Simulation summary

Calculations on Ca2AgSi3 (space group Fmmm) with DFT (r2SCAN) yield a bulk elastic modulus of 68 GPa. With DFT (r2SCAN), we obtain for rhombohedral Hg7Ti6N3 (space group R-3m) a magnetic moment per atom of 0.00 μ_B/atom. Calculations on tetragonal Al2ZnPt2Si (space group I-42d) with DFT-PBEsol yield a calculated energy band gap of 0.00 eV. Calculations on a neutral Cu vacancy in Zr3Pt2CuIn2Sb (space group Cm) (Cu-rich) with DFT (r2SCAN) yield an energy of formation of 2.06 eV. Calculations on hexagonal Al4Cd3Ag5 (space group P-6m2) with DFT-PBEsol yield a density ρ of 7.92 g/cm3, a signed distance to the hull of all other phases (positive above) of 26 meV atom⁻¹ and a total DOS at the Fermi energy of 0.26 per eV per atom. Calculations on tetragonal LaBaSb (space group I4/mmm) with r²SCAN+rVV10 yield an E_form of -1.09 eV per atom. With DFT (r2SCAN), we obtain for a (10-10)-oriented hexagonal ordered BeSe0.75S0.25 surface (space group P63mc) an E_vac − E_VBM of 6.18 eV. With DFT (r2SCAN), we obtain for W2MnB4 (space group Immm) an E_form of -0.30 eV per atom.